First-principles data

Formula, Space group, Case, Theory, Remark, Result
YMn2GeC, "Cmcm, orthorhombic", "(100) surface plane, 5.6 Å film", GGA-PBEsol, doubtful, highest spin magnetic moment among all atomic sites 1.995 μB
Cd2SSe, "P3m1, trigonal", "neutral cadmium-site vacancy (next to 1 S and 3 Se), 32-atom cell", GGA-PBEsol, -, mean outward displacement of first-shell atoms from the defect site -0.196 Å; largest displacement of a host atom 0.204 Å
YNaOS, "P3m1, trigonal", -, GGA-PBEsol, -, formation energy from the elements -1.96 eV per atom
rosiaite-type PbSb2O6, -, "neutral lead interstitial, 27-atom cell, from the pure elements", r²SCAN, -, ΔE_f 2.73 eV
C, Fmmm, "sheet, 1 layer", optB88-vdW, -, cleaving energy 0.44 J m-2
Ni2GeSi, "Pmc21, orthorhombic", "(010) surface plane, 5.7 Å film", revPBE, -, average DOS within approximately ±0.2 eV of the Fermi level 0.668 states/eV per atom
RuRhAl2, "P4/mmm, tetragonal", -, GGA-PBEsol, -, average DOS within approximately ±0.4 eV of the Fermi level 0.401 states/eV per atom; polycrystalline shear modulus in the Voigt-Reuss-Hill approximation 120.5 GPa; Young's modulus E in the Hill approximation 304.9 GPa; elastic tensor component C11 364.0 GPa; elastic tensor component C12 144.8 GPa; elastic tensor component C13 140.3 GPa
CaF2, "Fm-3m, cubic", "neutral calcium-site vacancy, 24-atom cell", PBE+D2, -, total spin magnetic moment of the cell 2 μB; highest spin magnetic moment among all atomic sites 0.181 μB
Sc4InN5, "I4/mmm, tetragonal", -, GGA-PBEsol, -, atomic volume 11.5 Å³/atom
GeSi3O8, P2/m, "neutral Si-on-Ge antisite, 48-atom cell", GGA-PBE, -, calculated largest E_g near the Fermi energy 3.632 eV; calculated ε(lowest unoccupied) − ε(highest occupied) 3.632 eV
Ni3Sn2Sb2, C2/m, "(001) surface, 15.4 Å film", GGA-PBE, -, average DOS within approximately ±0.2 eV of the Fermi level 0.507 states/eV per atom
RhPtPb4, "Cmme, orthorhombic", "(110) surface plane, 10.1 Å film", GGA-PBE, -, work function φ 3.98 eV